Calculated properties

We ran r2SCAN+rVV10 on rescaled r2SCAN geometries on the N$_{i}$ defect in Mo3 Si1 (Pm$\bar{3}$n) (under 1 bar of N2, if no compound forms) (remark: not checked against measurements) and found that its log10 of the nitrogen solubility (atoms per host atom) at 100 °C is -34.5, its log10 of the nitrogen solubility (atoms per host atom) at 400 °C is -20.8 and its log10 of the nitrogen solubility (atoms per host atom) at 800 °C is -14.4.